- SrCa2P2 (No. 164): AM05 volume 28.1 Å3/atom
- TiGe (No. 194): DFT (PBEsol) enthalpy of formation -0.56 eV/atom
- Sc3Zn2Ga (No. 123): DFT (PBEsol) volume 18.0 Å3/atom
- Zr2CN (Pmmn): r2SCAN meta-GGA near-Fermi-level density of states (DOS, window half-width ≈ 0.2 eV) 0.205 states/eV per atom
- TiVGe (No. 46): DFT (PBEsol) intrinsic resistivity at 300 K 42.7 μΩ·cm
- TaNbPd3 (Cmcm): r2SCAN meta-GGA volume 15.9 Å3/atom
- MgCd4S3Te2 (No. 119): r2SCANh computed E_gap 1.87 eV
- TiNiSb (No. 129): HSE06 hybrid DFT computed E_gap 0.00 eV